ordered Hf$_{2}$TiSi$_{0.5}$Ge$_{0.5}$O$_{8}$ (Pmmm, No. 47) was studied in r2SCAN meta-GGA (remark: doubtful: it includes the strain energy of another functional's geometry), where its E$_{f}$ equals -3.28 eV atom⁻¹.

C1 N2 Ti3 (P$\bar{3}$m1, No. 164) was studied in GGA-PBEsol (remark: doubtful: it includes the strain energy of another functional's geometry), where its E$_{f}$ equals -1.80 eV atom⁻¹.

Within vdW-DF-cx, C3 Nb2 Ta1 (Immm, No. 71) (remark: doubtful: it includes the strain energy of another functional's geometry) is found to have an E$_{f}$ of -0.68 eV atom⁻¹.

Within GGA-PBEsol, Ga1 Lu1 O3 (P6$_{3}$/mmc, No. 194) is found to have an E$_{f}$ of -2.91 eV atom⁻¹.

K2Mg2SbAs (Imma) was studied in GGA-PBEsol, where its E$_{f}$ equals -0.63 eV atom⁻¹.

Al1 Ga5 P5 Sb1 (Cm, No. 8) was studied in GGA-PBE, where its E$_{f}$ equals -0.37 eV atom⁻¹.

C3 Mo3 N3 Ta2 W1 (P31m, No. 157) was studied in r2SCAN+rVV10 (remark: doubtful: it includes the strain energy of another functional's geometry), where its E$_{f}$ equals -0.52 eV atom⁻¹.

Within revPBE, F6 Na1 Rb2 Sc1 (Fm$\bar{3}$m, No. 225) is found to have an E$_{f}$ of -3.21 eV atom⁻¹.

Within SevenNet-l3i5 (machine-learned potential), Ba1 Fe2 S3 (Cmcm, No. 63) is found to have an E$_{f}$ of -1.03 eV atom⁻¹.

Ge4 Mo1 Nb1 (Pmc2$_{1}$, No. 26) was studied in GGA-PBEsol, where its E$_{f}$ equals -0.30 eV atom⁻¹.

ordered Ba$_{0.75}$Ca$_{0.25}$TiO$_{3}$ (Im$\bar{3}$m, No. 229) was studied in r2SCAN meta-GGA, where its E$_{f}$ equals -3.39 eV atom⁻¹.

As4 Pd1 Pt1 (P2$_{1}$/c, No. 14) was studied in PET-OMAD-S (machine-learned potential), where its E$_{f}$ equals -0.43 eV atom⁻¹.

Cd3 Cl4 F2 (I4/mmm, No. 139) was studied in GGA-PBEsol, where its E$_{f}$ equals -1.35 eV atom⁻¹.

Within r2SCAN meta-GGA, C2 Nb3 V1 (P3m1, No. 156) is found to have an E$_{f}$ of -0.57 eV atom⁻¹.

Within PET-OMat-S (machine-learned potential), a sheet of HfTaSn2S8 (P2/m) (1 layer) (remark: doubtful: it includes the strain energy of another functional's geometry) is found to have an E$_{f}$ of -0.81 eV atom⁻¹.

Zn4Te2SSe (Amm2) was studied in DFT-LDA, where its E$_{f}$ equals -0.47 eV atom⁻¹.